Computed values

crystal  space group  system  theory  remark  result
amorphous Al2O3 with 7.2 OH per nm²  -  reaction O-H* + Ru(cymene)(chd) → O-Ru(cymene)(chd·H)* (Ru(cymene)(chd) = (1,3-cyclohexadiene)(p-cymene)ruthenium), 1.11 nm² cell, gas at 10 Pa  transition-state theory on r²SCAN+rVV10  this method missed its lab check on sticking probabilities; a lower path may exist; crowded by its periodic images; includes a surface proton's move; one patch of a glass that a learned potential made; the product can fall back, so it assumes a further step that takes 1 s; the saddle may be that of another motion; the slab has a lower form  log₁₀ of the net reaction rate per surface site (s⁻¹) at 150 °C, side reactions ignored -11.0; log₁₀ of the net reaction rate per surface site (s⁻¹) at 250 °C, side reactions ignored -11.9; log₁₀ of the net reaction rate per surface site (s⁻¹) at 350 °C, side reactions ignored -12.6; log₁₀ of the net reaction rate per surface site (s⁻¹) at 450 °C, side reactions ignored -13.0
gaseous InCl(NH3)  -  name: amminechloroindium  ωB97M-V without VV10//ωB97X-D3(BJ)  not checked against measurements  mean static electronic polarizability ⟨α⟩ 11.2 Å^3
Si28B24N54C8H10 model of amorphous SiBCN with 8 at.% hydrogen  -  one CO molecule, most favorable site in one cell, center to nearest glass atom 3.24 Å before insertion, shortest contact after insertion 2.68 Å for C–H  r²SCAN on r²SCAN+rVV10 geometries  not checked against measurements; the glass is a bond-switching model; for the intact gas, which may also react with the glass  solution energy (relative to the free gas, negative if bound) -0.15 eV
vanadium–arsenic neutral-atom pair in isolation  -  lowest electronic state found, unrestricted calculation  scalar-relativistic r²SCAN  -  expectation value of the S² operator with the atoms 1.2 Å apart 6.03; expectation value of the S² operator with the atoms 1.3 Å apart 6.03; expectation value of the S² operator with the atoms 1.4 Å apart 6.04; expectation value of the S² operator with the atoms 1.5 Å apart 6.05; expectation value of the S² operator with the atoms 1.6 Å apart 2.04; expectation value of the S² operator with the atoms 1.8 Å apart 2.12
SiO2(101) surface (α-cristobalite) bearing 4.9 OH/nm² as single silanols  -  reaction O-H* + SiMe2(NMe2)2 → O-SiMe(NMe2)2* + CH4 (first ligand exchange), 1.63 nm² surface cell  r²SCAN+rVV10  -  d(H–C) at the TS (bond formed) 1.15 angstrom; d(Si–O) at the TS (bond formed) 3.01 angstrom; TS bond length of the O–H bond that is cleaved 1.70 angstrom; TS bond length of the Si–C bond that is cleaved 2.34 angstrom; lower bound on the imaginary frequency of the transition state 84 cm^-1
one Ni atom on free-standing monolayer 1H-MoSe2 with two Se vacancies, one in each face and as close as they can be  -  -  HSE06+rVV10 on r²SCAN+rVV10 geometries  not checked against measurements; the top is a crossing of two electronic states  penetration barrier through the sheet from the landing site 1.57 eV
4H-silicon carbide  -  P at the Si position, energetically preferred configuration in each charge state  HSE06  not checked against measurements  minimum eigenvalue of the elastic dipole tensor P(q = +1), electron chemical potential at the VBM (positive for a defect that expands the host) -6.7 eV; elastic dipole tensor, middle principal component, q = +1, EF at VBM, positive if the defect expands the lattice -2.4 eV; P1 in the +1 charge state for EF = Ev (elastic dipole principal values ordered P1 ≥ P2 ≥ P3, positive for dilatation of the crystal) -2.4 eV
InGaZnO4:Ti (R3m, 25% substitution on the Ga site, [Ti] = 3.1×10²¹ cm⁻³)  -  Ga and Zn on separate crystal planes, periodically arranged neutral dopants, cell fixed to the undoped r2SCAN one, spin-orbit interaction omitted  r2SCAN  not checked against measurements; dopant states pin the Fermi level, so the carrier count is an estimate  Ti contribution to the conduction band minimum 1.4 %; conduction band edge spin splitting (minority minus majority) 0.008 eV
gaseous Rh(acac)(chd)  -  name: (acetylacetonato)(1,3-cyclohexadiene)rhodium  ωB97X-D3(BJ)  -  Hirshfeld charge of the rhodium atom 0.33 e; q_Hirshfeld(acac) -0.29 e; Hirshfeld charge on the 1,3-cyclohexadiene ligand -0.04 e
clean Si(001)-(2×1) surface  -  reaction C2H2(g) → C2H2* (addition to dangling bonds; one C atom bonds to each site) at neighbouring atoms of two dimers in one row (bare Ge and bare Ge), 2.36 nm² surface cell  r²SCAN+rVV10  a state with two lone dangling bonds may have a lower, spin-polarized form  interatomic distance of the shorter of the two new C-Ge bonds after the reaction 1.99 angstrom; newly formed C-Ge bond length in the product (longer of two) 2.00 angstrom
monoclinic HfO2  P21/c  S on O's site next to interstitial H, charge -1, on the O site with 3 Hf at 2.04 to 2.14 Å, atom: Hf with 1 H at 1.91 Å, 6 O at 2.04 to 2.38 Å and 1 S at 2.38 Å, 1.9 Å from the defect  HSE06 ΔSCF on r²SCAN geometries  such values missed their lab check, which had only other elements; the frozen core may make Hf's shifts 10 to 20% too large  Hf 4f core-level binding energy shift from the defect-free crystal -1.06 eV
bare RuAl(110)  -  C atom (bonded to H, C and S, and to Ru of the surface; one of 2 alike) of intact adsorbed thiophene, coverage 1.00 per nm²  r²SCAN ΔSCF on r²SCAN+rVV10 geometries  its lab check passed, but had no case like this; at best metastable, as a reacted form is lower  C 1s XPS peak position on a Fermi-referenced binding-energy scale calibrated with one measured line 284.23 eV
slab model of the orthorhombic Pca21 ZrO2 (011) surface (free-standing, 4 cation layers)  -  c-axis polarization, 38 Å² cell, 3 H2O added to each surface, 1 H⁺ relocated from the positively poled to the negatively poled surface  r²SCAN+rVV10  not checked against measurements  ⟨dM–O⟩ for μ_3-O at the positive polar surface 2.10 angstrom; avg. Bader charge of O (CN = 3, +P surface) -1.30 e; d_avg(OH–cation) for 1-coordinate OH at the positive polar surface 2.09 angstrom; mean Bader charge of OH ligands bound to 1 cation on the face at the positive end of the polarization -0.69 e; mean distance from OH to its 2 neighboring cations at the surface with positive polarization charge 2.21 angstrom; mean Bader charge of μ_2-OH on the face at the positive end of the polarization -0.71 e
Li2PdIn  F-43m, cubic  r2SCAN-relaxed structure  LAK  -  average carrier speed at the Fermi level 10.2 ×10⁵ m/s
C14 ScRu2  -  -  r²SCAN+SOC + Boltzmann transport  the same calculation in r2SCAN missed its lab check; the mean free path is too short for Boltzmann transport to be reliable  ρph along the a axis at 673 K 194 micro-ohm cm; phonon-limited electrical resistivity along c at 673 K 115 micro-ohm cm; phonon-limited electrical resistivity at 673 K, averaged over directions 158 micro-ohm cm
amorphous-phase InGaZnO4  -  O atom (bonded to 2 In and 2 Zn; 2.99 Å from the defect) at an O vacancy holding one H (charge -1; as H on metal; the missing O was bonded to 2 Ga and 1 Zn; nearest metals In at 2.0 Å, In at 2.1 Å, In at 2.4 Å, Ga at 2.8 Å and Ga at 3.5 Å)  r2SCAN  not checked against measurements; a learned potential made the glass; it may ionize in a larger cell; metals trap two of the electrons, and in HSE06 such forms are almost never as stable as charge +1; without the cell's charged background, about 0.2 eV higher per unit of positive charge; with the core hole its sign may differ  O 1s BE shift (initial state only) vs. mean O BE of the defect-free film 0.08 eV; initial-state contribution to the O 1s binding energy shift, referenced to the same atom with no defect present -0.03 eV